Simulation summary

We ran r²SCAN on BeS (P63mc) and found that its r2SCAN-BTE κl ∥ a at 300 K is 116.90 W/m-K, its lattice thermal conductivity along the b axis at 300 K (BTE, r2SCAN) is 116.90 W/m-K, its c-axis lattice thermal conductivity at 300 K from the Boltzmann transport equation with r2SCAN is 93.69 W/m-K, its thermal-conductivity-weighted median phonon mean free path at 300 K from r2SCAN BTE calculations is 155.0 nm, its κL (avg., isotopically pure, 300 K, r2SCAN-BTE) is 116.75 W/m-K and its relative weight of four-phonon processes in the scattering of heat-conducting phonons at 300 K (r2SCAN Boltzmann transport) is 4.2 %.

We ran r2SCAN+rVV10 on tellurantimony (Sb₂Te₃) and found that its r2SCAN-BTE κl ∥ a at 300 K is 2.05 W/m-K, its lattice thermal conductivity along the b axis at 300 K (BTE, r2SCAN) is 2.05 W/m-K, its c-axis lattice thermal conductivity at 300 K from the Boltzmann transport equation with r2SCAN is 0.72 W/m-K, its thermal-conductivity-weighted median phonon mean free path at 300 K from r2SCAN BTE calculations is 15.1 nm, its κL (avg., isotopically pure, 300 K, r2SCAN-BTE) is 1.61 W/m-K and its relative weight of four-phonon processes in the scattering of heat-conducting phonons at 300 K (r2SCAN Boltzmann transport) is 9.3 %. Experiment gives it a thermal conductivity of 0.96 W/(m K) (single crystal, in the basal plane, 298 K, lattice part, p-type) and a thermal conductivity of 1.6 W/(m K) (single crystal, 2.1e+20 carriers per cm³, along c, 300 K, p-type).